First-principles data

With BEEF-vdW, we obtain for Ba$_2$PdGe (space group No. 160) a formation energy of -0.61 eV atom⁻¹.
With r²SCAN, we obtain for TiSiC$_2$ (space group No. 115) a formation energy of -0.27 eV atom⁻¹.
With PET-MAD-S 1.6 (machine-learned potential), we obtain for W$_3$RuN$_4$ (space group No. 164) a formation energy of -0.12 eV atom⁻¹.
Calculations on Cu$_3$VSe$_3$Te (space group No. 160) with HSE06 yield a formation energy of -0.55 eV atom⁻¹.
Calculations on Au$_2$Ga$_2$SeS$_3$ (space group No. 8) with r²SCAN yield a formation energy of -0.46 eV atom⁻¹.
With OFR2, we obtain for Ge$_2$PtS$_2$Te (space group No. 156) a formation energy of -0.09 eV atom⁻¹.
Calculations on NaRbS (space group No. 131) with LDA (remark: doubtful: it includes the strain energy of another functional's geometry) yield a formation energy of -1.01 eV atom⁻¹.
With LDA, we obtain for zircon-type YPO$_4$ a formation energy of -3.39 eV atom⁻¹.
With HSE06+D3(BJ), we obtain for Sn$_3$S$_3$Se$_2$Te (space group No. 146) a formation energy of -0.45 eV atom⁻¹.
With r2SCAN+rVV10, we obtain for Ca$_6$SiGeO$_2$ (space group No. 225) a formation energy of -1.73 eV atom⁻¹.
Calculations on Ca$_2$LiO$_2$Br (space group No. 166) with SevenNet-0 (machine-learned potential) yield a formation energy of -2.40 eV atom⁻¹.
With RPA@r2SCAN, we obtain for Ir$_2$Cd$_3$ (space group No. 164) a formation energy of 0.20 eV atom⁻¹.